Computed values

formula & space group & case & method & remark & result \\
\hline
ScTi$_2$Co$_3$ & P4/mmm & - & MS-PBEl & - & electronic DOS in a window of about ±0.4 eV centered on the Fermi energy 0.931 states/eV per atom \\
ordered PdNi$_2$Zn$_{0.5}$Cd$_{2.5}$ & I4/mmm & at 1.5 gigapascals & r2SCAN & - & electronic DOS in a window of about ±0.4 eV centered on the Fermi energy 0.390 states/eV per atom \\
TiMn$_3$Au$_8$ & Immm & - & PBEsol & doubtful: it relaxed to a cell whose proportions differ from the given one's by over 8% & electronic DOS in a window of about ±0.4 eV centered on the Fermi energy 0.435 states/eV per atom; spin polarization near the Fermi level 14.51 %; frequency of the highest optical mode at Γ in the computed cell 228.0 cm-1; largest on-site spin moment 3.954 μB; ΔH$_{mix}$ relative to MnAu$_2$ (I4/mmm) and TiAu$_2$ (I4/mmm) 8.941 meV/atom \\
TiZnGa$_2$ & C2/m & - & PBEsol & - & electronic DOS in a window of about ±0.4 eV centered on the Fermi energy 0.306 states/eV per atom \\
ordered Ti$_3$Ni$_2$In$_{0.5}$Ga$_{0.5}$ & I4/mmm & - & SCAN & - & electronic DOS in a window of about ±0.4 eV centered on the Fermi energy 0.976 states/eV per atom \\
Ba$_8$NiPt$_3$ & R$\bar{3}$m & - & HSE06 & - & electronic DOS in a window of about ±0.4 eV centered on the Fermi energy 0.529 states/eV per atom; ΔH$_{mix}$ relative to Ba$_2$Pt (R$\bar{3}$m) and Ba$_2$Ni (R$\bar{3}$m) 1.426 meV/atom \\
Ca$_3$Pd$_6$SnPb$_2$ & Immm & - & PBEsol & - & electronic DOS in a window of about ±0.4 eV centered on the Fermi energy 0.472 states/eV per atom; frequency of the highest optical mode at Γ in the computed cell 224.4 cm-1; ΔH$_{mix}$ relative to CaPd$_2$Sn (R$\bar{3}$m) and CaPd$_2$Pb (R$\bar{3}$m) -6.420 meV/atom \\
Cu$_2$VTe$_4$ & P$\bar{4}$2m & - & HSE06+D3(BJ) & - & electronic DOS in a window of about ±0.4 eV centered on the Fermi energy 0.480 states/eV per atom \\
ordered Ba$_{0.5}$Sr$_{0.5}$MgSi$_{0.25}$Ge$_{0.75}$ & I4mm & - & r2SCAN & - & electronic DOS in a window of about ±0.4 eV centered on the Fermi energy 0.092 states/eV per atom; frequency of the highest optical mode at Γ in the computed cell 284.3 cm-1; ΔH$_{mix}$ relative to BaSrMg$_2$Si$_2$ (P4mm) and BaSrMg$_2$Ge$_2$ (P4mm) -0.412 meV/atom \\
In2Al4N3As3 & P3m1 & - & r2SCAN & - & electronic DOS in a window of about ±0.4 eV centered on the Fermi energy 0.069 states/eV per atom \\
TiSe2 & Fd-3m & on the lattice of TiS2 & LDA & - & electronic DOS in a window of about ±0.4 eV centered on the Fermi energy 0.328 states/eV per atom \\
Nb4Se3S5 & Cm & - & vdW-DF2 & - & electronic DOS in a window of about ±0.4 eV centered on the Fermi energy 0.581 states/eV per atom \\
LaRhSi$_3$ & Fmm2 & - & TASK & - & electronic DOS in a window of about ±0.4 eV centered on the Fermi energy 0.290 states/eV per atom \\
Hf$_3$Zr$_3$C & P1 & - & LDA & - & electronic DOS in a window of about ±0.4 eV centered on the Fermi energy 0.957 states/eV per atom \\
YCoSi & P4/nmm & - & LDA & - & electronic DOS in a window of about ±0.4 eV centered on the Fermi energy 0.891 states/eV per atom; largest on-site spin moment 0.000 μB \\
ordered TaSnS$_{3.5}$Se$_{0.5}$ & P3m1 & -0.75% [11$\bar{2}$0] uniaxial strain & r2SCAN+D3(BJ) & - & electronic DOS in a window of about ±0.4 eV centered on the Fermi energy 0.298 states/eV per atom; energy difference ΔE with respect to the unstrained lattice 0.489 meV/atom; uniaxial stress (tension positive) -1.032 GPa \\